The recoil ejection of HfF(OH) from the surface of amorphous HfO2 with 6.7 OH per nm², then modified (added HF: 1.7 per nm²) (T = 0 K, supercell area 1.19 nm², outward normal recoil of the whole HfF(OH) species, with its Hf atom 2.06 Å deeper than the topmost atom and 4 Hf–O bonds to the surface) was studied in r²SCAN+rVV10 on r²SCAN geometries (remark: not checked against measurements; a learned potential made the glass), where its neutral HfF(OH) removal energy at frozen geometry equals 16.25 eV.